Calculated properties

With ωB97M-V//r2SCAN+rVV10, we obtain for ethanethiol adsorbed on amorphous Si3N4 with 4.3 NH2 and 4.3 NH per nm² (1.16 nm² cell) (remark: not checked against measurements; one patch of a glass that a learned potential made; the slab has a lower form) a molecular adsorption energy, E(surface + molecule) − E(surface) − E(molecule) of -0.64 eV. Calculations on bis(ethylcyclopentadienyl)ruthenium adsorbed on a full inhibitor layer of acetylacetone (enol) (bound by Hacac + OH* → C5H7O2* + H2O; 3.0 per nm²), less one molecule per cell, on hydroxylated m-ZrO$_2$($\bar{1}$11) with 4.5 bridging OH/nm² (1.33 nm² cell) with r2SCAN+rVV10 (remark: not checked against measurements; the reference layer relaxed to a lower form) yield a molecular adsorption energy, E(surface + molecule) − E(surface) − E(molecule) of -0.91 eV. Calculations on tetrakis(ethylmethylamido)hafnium adsorbed on bare TiN(100) (1.16 nm² cell) with rev-vdW-DF2//r2SCAN+rVV10 (remark: not checked against measurements; crowded by its periodic images) yield a molecular adsorption energy, E(surface + molecule) − E(surface) − E(molecule) of -2.33 eV. Calculations on H2 adsorbed on a full inhibitor layer of aniline (bound by aniline + OH* → C6H6N* + H2O; 4.5 per nm²) on amorphous Al2O3 with 7.2 OH per nm² (1.11 nm² cell) with rev-vdW-DF2//r2SCAN+rVV10 (remark: r2SCAN+rVV10 missed its lab check on layers' densities and losses; one patch of a glass that a learned potential made; the slab has a lower form) yield a molecular adsorption energy, E(surface + molecule) − E(surface) − E(molecule) of -0.05 eV. With HSE06-D3(BJ)//r2SCAN+rVV10, we obtain for bis(ethylcyclopentadienyl)ruthenium adsorbed on a full inhibitor layer of aniline (bound by aniline + OH* → C6H6N* + H2O; 3.6 per nm²), less one molecule per cell, on wurtzite-type CoO(0001) surface with a bridging OH coverage of 5.7 nm⁻² (model of the native oxide of Co) (1.40 nm² cell) (remark: not checked against measurements; includes a rearrangement of the surface; the reference layer relaxed to a lower form) a molecular adsorption energy, E(surface + molecule) − E(surface) − E(molecule) of -1.11 eV. Calculations on tetrakis(dimethylamido)hafnium adsorbed on a full inhibitor layer of bis(dimethylamino)dimethylsilane (bound by SiMe2(NMe2)2 → SiC6H17N2* + ½ H2; 2.0 per nm²) on bare Mo(110) (1.54 nm² cell) with r2SCAN+rVV10 (remark: not checked against measurements) yield a molecular adsorption energy, E(surface + molecule) − E(surface) − E(molecule) of -0.68 eV. Calculations on tricarbonyl(trimethylenemethane)ruthenium adsorbed on a full inhibitor layer of iodoethane (bound by EtI → C2H5* + I*; 2.7 per nm²), less one molecule per cell, on pristine Cu(111) (1.48 nm² cell) with rev-vdW-DF2//r2SCAN+rVV10 (remark: not checked against measurements) yield a molecular adsorption energy, E(surface + molecule) − E(surface) − E(molecule) of -0.62 eV. Calculations on Mo(CO)6 adsorbed on a full inhibitor layer of (dimethylamino)trimethylsilane (bound by SiMe3(NMe2) + H* → SiC3H9* + C2H7N; 2.8 per nm²), less one molecule per cell, on amorphous SiO2 with 4.1 OH per nm² (1.45 nm² cell) with rev-vdW-DF2//r2SCAN+rVV10 (remark: not checked against measurements; one patch of a glass that a learned potential made; the slab has a lower form) yield a molecular adsorption energy, E(surface + molecule) − E(surface) − E(molecule) of -0.50 eV. With r2SCAN+rVV10, we obtain for (3-aminopropyl)triethoxysilane adsorbed on a-HfO$_2$ with an OH site density of 6.7 sites/nm² (1.19 nm² cell) (remark: not checked against measurements; one patch of a glass that a learned potential made) a molecular adsorption energy, E(surface + molecule) − E(surface) − E(molecule) of -2.09 eV. Calculations on RuO4 adsorbed on a full inhibitor layer of hexafluoroacetylacetone (enol) (bound by Hhfac → C5HO2F6* + ½ H2; 2.5 per nm²) on pristine Ru(0001) (1.57 nm² cell) with rev-vdW-DF2//r2SCAN+rVV10 (remark: not checked against measurements; it binds more strongly between the inhibitors) yield a molecular adsorption energy, E(surface + molecule) − E(surface) − E(molecule) of -0.23 eV. Calculations on trimethylaluminium adsorbed on a full inhibitor layer of aniline (bound by aniline → C6H6N* + ½ H2; 2.0 per nm²), less one molecule per cell, on pristine W(110) (1.48 nm² cell) with optB88-vdW//r2SCAN+rVV10 (remark: not checked against measurements) yield a molecular adsorption energy, E(surface + molecule) − E(surface) − E(molecule) of -1.84 eV. Calculations on MoO2Cl2 adsorbed on a full inhibitor layer of (dimethylamino)trimethylsilane (bound by SiMe3(NMe2) → SiC5H14N* + ½ H2; 1.8 per nm²) on pristine Pt(111) (1.67 nm² cell) with r2SCAN+rVV10 (remark: not checked against measurements) yield a molecular adsorption energy, E(surface + molecule) − E(surface) − E(molecule) of -0.65 eV. Calculations on MoCl5 adsorbed on a full inhibitor layer of ethanol (bound by EtOH + OH* → C2H5O* + H2O; 4.7 per nm²) on a-Ta$_2$O$_5$ with an OH site density of 4.7 sites/nm² (1.27 nm² cell) with optB88-vdW//r2SCAN+rVV10 (remark: not checked against measurements; it binds more strongly between the inhibitors; one patch of a glass that a learned potential made; the slab has a lower form) yield a molecular adsorption energy, E(surface + molecule) − E(surface) − E(molecule) of -0.70 eV. Calculations on acetylacetone (enol) adsorbed on NH$_2$/NH$_3$-terminated AlN(0001), with NH$_2$ on 3/4 and NH$_3$ on 1/4 of the topmost Al atoms (1.00 nm² cell) with r2SCAN+rVV10 (remark: not checked against measurements; the polar slab has an unscreened field) yield a molecular adsorption energy, E(surface + molecule) − E(surface) − E(molecule) of -0.62 eV. With r2SCAN+rVV10, we obtain for tricarbonyl(trimethylenemethane)ruthenium adsorbed on a full inhibitor layer of 3-hexyne (bound by hexyne + H* → C6H11*; 2.7 per nm²), less one molecule per cell, on a-TiO$_2$ with an OH site density of 4.1 sites/nm² (1.46 nm² cell) (remark: not checked against measurements; one patch of a glass that a learned potential made) a molecular adsorption energy, E(surface + molecule) − E(surface) − E(molecule) of -0.72 eV. Calculations on HfCl4 adsorbed on a full inhibitor layer of 3-hexyne (bound by hexyne + H* → C6H11*; 2.7 per nm²) on a-MoO$_3$ surface (4.1 OH nm⁻²) representing the native oxide of molybdenum (1.46 nm² cell) with rev-vdW-DF2//r2SCAN+rVV10 (remark: not checked against measurements; one patch of a glass that a learned potential made) yield a molecular adsorption energy, E(surface + molecule) − E(surface) − E(molecule) of -0.79 eV. With RPBE//r2SCAN+rVV10, we obtain for HfCl4 adsorbed on pristine Co(0001) (0.84 nm² cell) (remark: not checked against measurements) a molecular adsorption energy, E(surface + molecule) − E(surface) − E(molecule) of 0.11 eV. With HSE06-D3(BJ)//r2SCAN+rVV10, we obtain for H2 adsorbed on Cu2O(100) with 5.6 bridging OH per nm² (a model of copper's native oxide), carrying the product of Mo(CO)6 → Mo(CO)5* + CO (1.43 nm² cell) (remark: not checked against measurements) a molecular adsorption energy, E(surface + molecule) − E(surface) − E(molecule) of -0.11 eV.